RbSrTaS4 in P21/m; r2SCAN+rVV10; heat of formation -1.68 eV/atom
yttrium nickelate in P63cm; r2SCAN+U; heat of formation -2.38 eV/atom
InUCl5 in C2/c; r2SCAN+U; heat of formation -1.75 eV/atom
SrRhGa4Ge2 in P4/mmm; r2SCAN; heat of formation -0.46 eV/atom
C2H7N11 in P-1; r2SCAN+rVV10; heat of formation 0.07 eV/atom
VNiGe in Pnma; r2SCAN; heat of formation -0.40 eV/atom
K2UTe3O12 in R-3m; r2SCAN; heat of formation -1.74 eV/atom
VRuRhPt in Pmmm; r2SCAN; heat of formation -0.41 eV/atom
ScRh4Sn3 in I4/mmm; r2SCAN; heat of formation -0.62 eV/atom
CaCu2Zn5 in Immm; r2SCAN; heat of formation -0.15 eV/atom
AgHgNpCl6 in P312; r2SCAN+rVV10; heat of formation -1.47 eV/atom
Ti2Co4GaAl in P4/mmm; r2SCAN; heat of formation -0.56 eV/atom
Pd8InTe2 in C2/m; r2SCAN; heat of formation -0.37 eV/atom
ZnPt(CN)6 in Fm-3m; r2SCAN; heat of formation 0.29 eV/atom
PdAg2Zn6 in P-62m; r2SCAN; heat of formation -0.11 eV/atom
Ti2PdBi in P-3m1; r2SCAN+rVV10; heat of formation -0.34 eV/atom